First-principles data

Formula	System	Functional	Remark	Vertical level above valence band of 4H-SiC (charge +1 to 0) [eV]	Relaxation energy after the vertical transition (charge +1 to 0) [eV]	Mass-weighted displacement ΔQ between the charge states (+1/0) [amu^½ Å]
Al on Si's site near the interface of SiO2 on the polar faces of 4H-SiC	1.4 Å into the 4H-SiC from interface 2, the C face, (000-1), of 4H-SiC against SiO2, at a site bonded to 4 C	DFT-HSE06	one site in one model; one charge is only metastable; includes a wider rearrangement of the stack; this method missed its lab check; includes rebonding	1.03	1.91	7.5